{"formula": "Si(NHSiH₃)₂F-NHSiH₃ + HCl reaction in water (Si–N bond breaking, silicon nitride cluster model)", "case": "microsolvated by 3 additional H2O, c(preassociated etchant) = 1 mol/L, associative path", "xc": "PBE0-D3(BJ)/SMD//B3LYP-D4", "remark": "this method missed its lab check; ωB97M-V's Si-N barriers are far below those from measured etch rates", "free energy of activation ΔG_act (25 °C, max. rise from reactants or any prior minimum) [kJ/mol]": 59.1, "log10 of the per-bond transition state theory rate in s⁻¹ at 25 °C with 1 M preformed etchant complex": 2.4}
{"formula": "the aqueous cleavage of the Si-N bond of SiF3-NHSiH3 (a cluster model of silicon nitride) by OH⁻", "case": "1 further explicit water, etchant at 1 mol/L, associative path", "xc": "ωB97M-V/SMD//B3LYP-D4", "remark": "this method missed its lab check; with so few waters the barrier may be far off; ωB97M-V's Si-N barriers are far below those from measured etch rates", "free energy of activation ΔG_act (25 °C, max. rise from reactants or any prior minimum) [kJ/mol]": 74.9, "per-bond log10 TST rate (rate in s⁻¹) for 1 M etchant at T = 25 °C": -0.3}
{"formula": "the aqueous cleavage of the Si-N bond of SiF2-NH in the ring SiF2NH(SiH2NH)3 (a cluster model of silicon nitride) by HF", "case": "3 further explicit waters, etchant at 1 mol/L, an alternative to the lowest path found, associative path", "xc": "PBE0-D3(BJ)/SMD//B3LYP-D4", "remark": "this method missed its lab check; ωB97M-V's Si-N barriers are far below those from measured etch rates", "free energy of activation ΔG_act (25 °C, max. rise from reactants or any prior minimum) [kJ/mol]": 36.2}
{"formula": "aqueous oxidation of the Si-Sb bond of SiH2(OH)-SbH2 (a cluster model of antimony-doped silicon) by H2O2 with F⁻", "case": "stepwise oxidation, alternative to the lowest path found, 3 added explicit waters, 1 M preassembled etchant", "xc": "ωB97M-V/C-PCM//B3LYP-D4", "remark": "this method missed its lab check; a structure keeps a stray imaginary mode", "free energy of activation ΔG_act (25 °C, max. rise from reactants or any prior minimum) [kJ/mol]": 66.2}
{"formula": "hydrolysis of Si(NH₂)₃–NHSi(CH₃)₃ (a cluster mimicking SiCN) at the Si–N bond promoted by H₃PO₄(aq)", "case": "3 extra explicit H2O, [etchant] = 1 M, associative pathway", "xc": "PBE0-D3(BJ)/SMD//B3LYP-D4", "remark": "this method missed its lab check; probably overstates the barrier, as another protonated group would leave first; another of the molecules may react from a side branch more easily; rough, as its top isn't a saddle; ωB97M-V's Si-N barriers are far below those from measured etch rates", "effective activation Gibbs energy at 25 °C (maximum rise above the lowest preceding minimum, reactants and off-path minima included) [kJ/mol]": 42.6, "per-bond log10 TST rate (rate in s⁻¹) for 1 M etchant at T = 25 °C": 5.3}
{"formula": "SiF₃-CH=CH₂ Si-C bond cleaved by HF₂⁻ in water (cluster model of an as-made or plasma-treated low-k film)", "case": "3 extra explicit H2O, [etchant] = 1 M, associative pathway", "xc": "LC-ωPBE-D3(BJ)/SMD//B3LYP-D4", "remark": "this method missed its lab check", "free energy of activation ΔG_act (25 °C, max. rise from reactants or any prior minimum) [kJ/mol]": 86.9, "per-bond log10 TST rate (rate in s⁻¹) for 1 M etchant at T = 25 °C": -2.4}
{"formula": "the aqueous oxidation of the Si-Si bond of SiF-Si at a corner of a ten-atom cage cut from silicon and capped with H, as on a (111) face (a cluster model of silicon) by H2SO5", "case": "3 further explicit waters, etchant at 1 mol/L, its parts already together, one-step oxidation", "xc": "ωB97M-V/C-PCM//B3LYP-D4", "remark": "this method missed its lab check", "free energy of activation ΔG_act (25 °C, max. rise from reactants or any prior minimum) [kJ/mol]": 140.5, "log10 of the per-bond transition state theory rate in s⁻¹ at 25 °C with 1 M preformed etchant complex": -11.8}
{"formula": "scission of the Ge–O linkage in Ge(GeH₃)₃–OGeH₃ (cluster representing the native oxide on Ge) by HCl in water", "case": "with 3 additional explicit waters, etchant as a preformed complex at 1 M, direct adduct-free alternative to the lowest pathway located", "xc": "PBE0-D3(BJ)/SMD//B3LYP-D4", "remark": "this method missed its lab check", "free energy of activation ΔG_act (25 °C, max. rise from reactants or any prior minimum) [kJ/mol]": 30.1}
{"formula": "Si-Ge bond breaking by F⁻(aq) in SiGe modeled as a Si(GeH₃)(OH)₂-GeH₃ cluster", "case": "etchant at 1 mol/L, no additional explicit waters, associative path", "xc": "r²SCAN-D4/SMD//B3LYP-D4", "remark": "this method missed its lab check; with so few waters the barrier may be far off; ωB97M-V's barriers for Ge and SiGe are far above those from measured etch rates", "free energy of activation ΔG_act (25 °C, max. rise from reactants or any prior minimum) [kJ/mol]": 23.9, "per-bond log10 TST rate (rate in s⁻¹) for 1 M etchant at T = 25 °C": 8.6}
{"formula": "aqueous H₂O₂ oxidation of the Si–H bond in the SiGe model cluster SiH(GeH₃)(OH)–H", "case": "with 3 more explicit water molecules and 1 mol dm⁻³ etchant, oxidation in more than one step, not the most favourable route found", "xc": "ωB97M-V/C-PCM//B3LYP-D4", "remark": "this method missed its lab check; probably too high, as this functional overestimates saddles with a long O-O bond", "free energy of activation ΔG_act (25 °C, max. rise from reactants or any prior minimum) [kJ/mol]": 128.2}
{"formula": "Si-Si bond cleavage in SiH₂(SiH₃)-SiH₃ (a cluster model of silicon) by HF₂⁻ in aqueous solution", "case": "etchant at 1 mol/L, no additional explicit waters, associative path", "xc": "ωB97M-V/SMD//B3LYP-D4", "remark": "this method missed its lab check; with so few waters the barrier may be far off", "free energy of activation ΔG_act (25 °C, max. rise from reactants or any prior minimum) [kJ/mol]": 73.6, "per-bond log10 TST rate (rate in s⁻¹) for 1 M etchant at T = 25 °C": -0.1, "log_10 of the per-bond second-order Eyring rate constant (M⁻¹ s⁻¹) at 25 °C in the dilute limit": -0.1}
{"formula": "aqueous cleavage of the Ge-O bond of Ge(OH)3-OSiH3 (a cluster model of SiGe's oxide) by oxalic acid", "case": "3 extra explicit H2O, [etchant] = 1 M, associative pathway", "xc": "r²SCAN-D4/SMD//B3LYP-D4", "remark": "this method missed its lab check", "free energy of activation ΔG_act (25 °C, max. rise from reactants or any prior minimum) [kJ/mol]": 37.8, "per-bond log10 TST rate (rate in s⁻¹) for 1 M etchant at T = 25 °C": 6.2}
{"formula": "Ti–O bond cleavage in TiF₃-OTi(OH)₃ (a cluster model of TiO₂) by H₃PO₄ in aqueous solution", "case": "3 additional explicit water molecules, 1 M etchant, pathway in which the metal first binds the incoming group", "xc": "ωB97M-V/SMD//B3LYP-D4", "remark": "this method missed its lab check; the metal has fewer neighbors than in many solids, so may react far more easily than its film; the metal may hold too few waters; ωB97M-V's barriers on metals are below measured ones; forms with a further bridge, which can be much lower, were left out", "free energy of activation ΔG_act (25 °C, max. rise from reactants or any prior minimum) [kJ/mol]": 50.3, "per-bond log10 TST rate (rate in s⁻¹) for 1 M etchant at T = 25 °C": 4.0}
{"formula": "SiH₂(SiH₃)-H cluster (silicon model) with its Si-H bond oxidized by H₂O₂ and F⁻ in aqueous solution", "case": "stepwise oxidation, alternative to the lowest path found, 3 added explicit waters, 1 M preassembled etchant", "xc": "ωB97M-V/SMD//B3LYP-D4", "remark": "this method missed its lab check", "free energy of activation ΔG_act (25 °C, max. rise from reactants or any prior minimum) [kJ/mol]": 130.9}
{"formula": "wet-etch step in which liquid water breaks the Si-H bond of the silicon model cluster Si(SiH₃)₃-H", "case": "1 extra explicit H2O, pure water, direct path, no adduct", "xc": "ωB97M-V/C-PCM//B3LYP-D4", "remark": "this method missed its lab check", "free energy of activation ΔG_act (25 °C, max. rise from reactants or any prior minimum) [kJ/mol]": 178.8, "base-10 logarithm of the per-bond Eyring rate (s⁻¹) in neat water at 25 °C": -18.5}
{"formula": "aqueous oxidation of the SiHF-Si back bond at an edge site of an H-capped Si10 cluster modelling silicon (100), by H₂O₂ with HF", "case": "extra explicit H2O: 3, etchant: 1 M and preassociated, oxidation: multistep", "xc": "LC-ωPBE-D3(BJ)/SMD//B3LYP-D4", "remark": "this method missed its lab check", "free energy of activation ΔG_act (25 °C, max. rise from reactants or any prior minimum) [kJ/mol]": 84.1, "log10 of the per-bond transition state theory rate in s⁻¹ at 25 °C with 1 M preformed etchant complex": -1.9}